1. the reaction SiH(CH3)3* → SiH(CH3)2* + CH3* on Ru(0001) precovered with 5.9 Cl per nm², 1.02 nm² cell: harmonic transition-state theory on RPBE//rev-vdW-DF2 (remark: the barrier may be too high, as the path starts above the reactants' lowest state; any barrier to entering the layer is left out; only an estimate, as no saddle converged; may be too fast, as any rise to the separated fragments isn't counted) log₁₀ of the reaction probability per gas-surface collision at 300 °C, without blocking by the layer -21.1
2. the reaction Mo((CH3)3CN)2Cl2* → Mo(CH3C(CH2)(CH3)N)((CH3)3CN)Cl2* + H* on Mo(110) precovered with 5.7 CH3 per nm², 1.75 nm² cell: harmonic transition-state theory on optB88-vdW//rev-vdW-DF2 (remark: the same calculation in rev-vdW-DF2 missed its lab check on clean surfaces' barriers; may be too fast, as any rise to the separated fragments isn't counted) log₁₀ of the reaction probability per gas-surface collision at 300 °C, without blocking by the layer 0.0
3. reaction Ir(EtCp)(chd)* → Ir(cyclo[C(CHCH3)CHCHCHCH])(chd)* + H* on Ir(211) precovered with 1.6 (EtCp) per nm², 1.82 nm² cell, chd: 1,3-cyclohexadiene: harmonic transition-state theory on rev-vdW-DF2 (remark: this method missed its lab check on clean surfaces' barriers; may be too fast, as any rise to the separated fragments isn't counted) log₁₀ of the reaction probability per gas-surface collision at 300 °C, without blocking by the layer 0.0
4. reaction chd* → cyclo[CH2CHCHCHCHCH]* + H* on Rh(111) precovered with 1.9 (EtCp) per nm², 1.57 nm² cell, chd: 1,3-cyclohexadiene: harmonic transition-state theory on r2SCAN+rVV10//rev-vdW-DF2 (remark: the same calculation in rev-vdW-DF2 missed its lab check on clean surfaces' barriers; any barrier to entering the layer is left out; the slab's lower magnetic state isn't used; may be too fast, as any rise to the separated fragments isn't counted) log₁₀ of the reaction probability per gas-surface collision at 300 °C, without blocking by the layer 0.0